Calculated properties

wurtzite SiC, under a pressure of 12 GPa, initially wurtzite-type by PET-OMat-S (machine-learned potential) => enthalpy relative to the P63mc (form 1) structure 4.60 meV/atom